Simulation summary

At the DD-r²SCAN level, Cd on Ga's site next to interstitial H in wurtzite GaN in P63mc (in its lowest form at each charge) (remark: not checked against measurements) shows a lowest principal value of the elastic dipole (positive if it expands the crystal) (charge 0) of 11.4 eV, a middle principal value of the elastic dipole (positive if it expands the crystal) (charge 0) of 15.6 eV and a highest principal value of the elastic dipole (positive if it expands the crystal) (charge 0) of 15.8 eV. According to DD-r²SCAN, As on Si's site next to S on C's site in 4H-SiC in P63mc (in its lowest form at each charge) (remark: the pair may not be bound; not checked against measurements) has a lowest principal value of the elastic dipole (positive if it expands the crystal) (charge +3, Fermi level at the valence band top) of 8.1 eV, a middle principal value of the elastic dipole (positive if it expands the crystal) (charge +3, Fermi level at the valence band top) of 21.7 eV and a highest principal value of the elastic dipole (positive if it expands the crystal) (charge +3, Fermi level at the valence band top) of 22.0 eV. According to DD-r²SCAN, silicon-site aluminum next to interstitial copper in low quartz (SiO₂) (ground-state configuration in each charge state) (remark: not checked against measurements) has a lowest principal value of the elastic dipole (positive if it expands the crystal) (charge 0) of 2.9 eV, a middle principal value of the elastic dipole (positive if it expands the crystal) (charge 0) of 4.2 eV and a highest principal value of the elastic dipole (positive if it expands the crystal) (charge 0) of 6.6 eV. At the DD-r²SCAN level, gallium-site tantalum in 3C-GaP (ground-state configuration in each charge state) (remark: the spin is unsure; not checked against measurements) shows a lowest principal value of the elastic dipole (positive if it expands the crystal) (charge -1, Fermi level at the valence band top) of 2.6 eV, a middle principal value of the elastic dipole (positive if it expands the crystal) (charge -1, Fermi level at the valence band top) of 2.6 eV and a highest principal value of the elastic dipole (positive if it expands the crystal) (charge -1, Fermi level at the valence band top) of 5.2 eV. At the DFT-HSE06 level, hafnium-site scandium next to hafnium-site tantalum in HfZrO₄ in Pc (ordered alloy, ground-state structure in each charge state) (remark: the supercell may bias an open shell's anisotropy; not checked against measurements) shows a lowest principal value of the elastic dipole (positive if it expands the crystal) (charge -1, Fermi level at the valence band top) of -3.9 eV, a middle principal value of the elastic dipole (positive if it expands the crystal) (charge -1, Fermi level at the valence band top) of 0.0 eV and a highest principal value of the elastic dipole (positive if it expands the crystal) (charge -1, Fermi level at the valence band top) of 1.1 eV. According to DD-r²SCAN, magnesium-site aluminum next to a magnesium monovacancy in MgO in Fm3̄m (ground-state configuration in each charge state) (remark: the supercell may bias an open shell's anisotropy; not checked against measurements) has a lowest principal value of the elastic dipole (positive if it expands the crystal) (charge 0) of -3.7 eV, a middle principal value of the elastic dipole (positive if it expands the crystal) (charge 0) of -3.3 eV and a highest principal value of the elastic dipole (positive if it expands the crystal) (charge 0) of -1.1 eV. According to DFT-r2SCAN, oxygen-site sulfur next to hafnium-site scandium in monoclinic HfO₂ (ground-state configuration in each charge state) (remark: not checked against measurements) has a lowest principal value of the elastic dipole (positive if it expands the crystal) (charge +1, Fermi level at the valence band top) of 3.1 eV, a middle principal value of the elastic dipole (positive if it expands the crystal) (charge +1, Fermi level at the valence band top) of 11.0 eV and a highest principal value of the elastic dipole (positive if it expands the crystal) (charge +1, Fermi level at the valence band top) of 14.8 eV. At the DFT-HSE06 level, substitutional gold next to substitutional indium in diamond cubic Si (ground-state configuration in each charge state) shows a lowest principal value of the elastic dipole (positive if it expands the crystal) (charge -1, Fermi level at the valence band top) of -0.5 eV, a middle principal value of the elastic dipole (positive if it expands the crystal) (charge -1, Fermi level at the valence band top) of 9.0 eV and a highest principal value of the elastic dipole (positive if it expands the crystal) (charge -1, Fermi level at the valence band top) of 17.5 eV. At the DD-r²SCAN level, interstitial Mo in zinc-blende GaAs in F-43m (in its lowest form at each charge) shows a lowest principal value of the elastic dipole (positive if it expands the crystal) (charge +2, Fermi level at the valence band top) of 5.2 eV, a middle principal value of the elastic dipole (positive if it expands the crystal) (charge +2, Fermi level at the valence band top) of 6.7 eV and a highest principal value of the elastic dipole (positive if it expands the crystal) (charge +2, Fermi level at the valence band top) of 6.7 eV. According to DFT-HSE06, aluminum-site silicon next to aluminum-site yttrium in corundum (Al₂O₃) (ground-state configuration in each charge state) (remark: not checked against measurements) has a lowest principal value of the elastic dipole (positive if it expands the crystal) (charge -1, Fermi level at the valence band top) of 29.2 eV, a middle principal value of the elastic dipole (positive if it expands the crystal) (charge -1, Fermi level at the valence band top) of 42.9 eV and a highest principal value of the elastic dipole (positive if it expands the crystal) (charge -1, Fermi level at the valence band top) of 42.9 eV. According to DD-r²SCAN, Hf on Al's site next to Li on Al's site in wurtzite AlN in P63mc (in its lowest form at each charge) (remark: not checked against measurements) has a lowest principal value of the elastic dipole (positive if it expands the crystal) (charge 0) of 7.1 eV, a middle principal value of the elastic dipole (positive if it expands the crystal) (charge 0) of 17.7 eV and a highest principal value of the elastic dipole (positive if it expands the crystal) (charge 0) of 19.5 eV. At the DD-r²SCAN level, nitrogen-site carbon next to a nitrogen-on-oxygen antisite in sinoite (Si₂N₂O) (ground-state configuration in each charge state) (remark: the supercell may bias an open shell's anisotropy; not checked against measurements) shows a lowest principal value of the elastic dipole (positive if it expands the crystal) (charge +1, Fermi level at the valence band top) of -21.4 eV, a middle principal value of the elastic dipole (positive if it expands the crystal) (charge +1, Fermi level at the valence band top) of -0.7 eV and a highest principal value of the elastic dipole (positive if it expands the crystal) (charge +1, Fermi level at the valence band top) of 10.0 eV. According to DFT-r2SCAN, tin-site iridium in rutile SnO₂ (ground-state configuration in each charge state) (remark: the supercell may bias an open shell's anisotropy; not checked against measurements) has a lowest principal value of the elastic dipole (positive if it expands the crystal) (charge +2, Fermi level at the valence band top) of -9.1 eV, a middle principal value of the elastic dipole (positive if it expands the crystal) (charge +2, Fermi level at the valence band top) of -4.7 eV and a highest principal value of the elastic dipole (positive if it expands the crystal) (charge +2, Fermi level at the valence band top) of -2.1 eV. According to DFT-r2SCAN, calcium-site gallium next to a calcium monovacancy in cubic CaF₂ (lowest-energy structure on the migration pathway) (remark: a rival form or path lies close; not checked against measurements) has a lowest principal value of the elastic dipole (positive if it expands the crystal) (charge -1, Fermi level at the valence band top) of 3.1 eV, a middle principal value of the elastic dipole (positive if it expands the crystal) (charge -1, Fermi level at the valence band top) of 3.9 eV and a highest principal value of the elastic dipole (positive if it expands the crystal) (charge -1, Fermi level at the valence band top) of 6.5 eV. At the DD-r²SCAN level, F on O's site next to a vacancy of O in wurtzite BeO in P63mc (in its lowest form at each charge) (remark: not checked against measurements) shows a lowest principal value of the elastic dipole (positive if it expands the crystal) (charge -1, Fermi level at the valence band top) of 0.8 eV, a middle principal value of the elastic dipole (positive if it expands the crystal) (charge -1, Fermi level at the valence band top) of 1.0 eV and a highest principal value of the elastic dipole (positive if it expands the crystal) (charge -1, Fermi level at the valence band top) of 18.1 eV.